Computed values

| formula | space group | case | method | remark | principal ⁵⁵Mn hyperfine value (smallest in size) [MHz] | principal ⁵⁵Mn hyperfine value (middle in size) [MHz] | principal ⁵⁵Mn hyperfine value (largest in size) [MHz] | core-polarization part of the isotropic ⁵⁵Mn hyperfine coupling [MHz] |
|---|---|---|---|---|---|---|---|---|
| diamond cubic Si | Fd-3m | B on Si's site next to interstitial Mn, charge +1, spin 5/2, about C3v symmetry, nucleus: Mn with 1 B at 2.21 Å and 9 Si at 2.48 to 2.82 Å, part of the defect and with the most spin | HSE06 | transition-metal guests' couplings missed their lab check; the orbital term is left out, and may be large | -90.2 | -90.2 | -91.6 | -203 |